Calculated properties

When Ca2AlTaO6 (I4/m, No. 87) (at 8 GPa) is calculated with RPBE (remark: doubtful), the hole effective mass (harmonic mean over directions) is 1.991 mₑ.
We ran PBE on GaAlPSb (Cm, No. 8) and found that its hole effective mass (harmonic mean over directions) is 0.427 mₑ.
When As2SiO5 (Cmc2_1, No. 36) is calculated with mBJ, the hole effective mass (harmonic mean over directions) is 2.671 mₑ.
When SnGeSSe (Pm, No. 6) (under biaxial strain of +3% in the (001) plane, other dimensions fixed) is calculated with r2SCAN+rVV10, the hole effective mass (harmonic mean over directions) is 0.459 mₑ, the E(ε) − E(0) is 11.67 meV per atom and the mean in-plane stress σ∥ (positive = tensile) is 2.350 GPa.
We ran PW91 on Na2TaNbO6 (R3, No. 146) (remark: doubtful) and found that its hole effective mass (harmonic mean over directions) is 3.384 mₑ.
When elpasolite Cs2NaBiBr6 is calculated with PBE, the hole effective mass (harmonic mean over directions) is 2.121 mₑ.
We ran vdW-DF2 on Ba3Hf2SnO9 (Pmmm, No. 47) (constrained to the Ba3Ti2SnO9 lattice) (remark: doubtful) and found that its hole effective mass (harmonic mean over directions) is 1.305 mₑ.
We ran LDA on Sn3SeO6 (P-1) (+1.6% biaxial strain in the (001) plane) (remark: doubtful) and found that its hole effective mass (harmonic mean over directions) is 2.251 mₑ.
We ran PBEsol on CdMnTe2 (Cm, No. 8) (remark: doubtful: the k-points may have missed a band edge, or a crossing of bands) and found that its hole effective mass (harmonic mean over directions) is 0.394 mₑ.
When HfSSe (C2/m, No. 12) is calculated with optB88-vdW, the hole effective mass (harmonic mean over directions) is 0.329 mₑ.
When NaCrS2 (C2/m, No. 12) is calculated with PBE, the hole effective mass (harmonic mean over directions) is 1.946 mₑ and the maximum local spin moment is 2.804 μ_B. Experimentally, NaCrS2 (R-3m) has an ordered moment of 2.48 μB (for Cr, powder neutron diffraction).
When NaSnP (P6_3mc, No. 186) is calculated with r2SCAN, the hole effective mass (harmonic mean over directions) is 0.473 mₑ.
We ran PBE on BaSrZr2O6 (Pmm2) (remark: doubtful) and found that its hole effective mass (harmonic mean over directions) is 1.254 mₑ.
We ran PBEsol on SrPbHf2O6 (P4/mmm, No. 123) (remark: doubtful) and found that its hole effective mass (harmonic mean over directions) is 1.488 mₑ.
When AgAlPt3O8 (R3m, No. 160) ((0001) plane strained biaxially by +2%) is calculated with PBE (remark: doubtful), the hole effective mass (harmonic mean over directions) is 4.410 mₑ.
We ran PBEsol on Rb2Mg8YLuSb8 (C2/m, No. 12) (under biaxial strain of +2% in the (001) plane, other dimensions fixed) and found that its hole effective mass (harmonic mean over directions) is 0.194 mₑ, its E(ε) − E(0) is 6.629 meV per atom and its mean in-plane stress σ∥ (positive = tensile) is 1.766 GPa.